{"compound": "hydroxylated α-cristobalite SiO2(101) (single silanols, 4.9 OH/nm²)", "system": "band of the Ge-O stretch of OH bonded to Ge (mixed with the motion of the slab's own bonds; the lower in wavenumber of 2 such; one mode per cell) at the reacting site after the step Ge-O-H* + Hf(NMe2)4 → Ge-O-Hf(NMe2)3* + HNMe2 (earlier: GeCl4 binds at O-H and loses Cl as HCl, then H2O replaces the grafted group's Cl with OH, releasing HCl (three times)), 1.6 nm² supercell", "method": "PBEsol", "remark": "not checked against measurements; the product may have lower forms; less sure, as it couples to atoms that were held; rough, from few k-points", "total in-plane IR intensity per cell (both components added) [km/mol]": 86}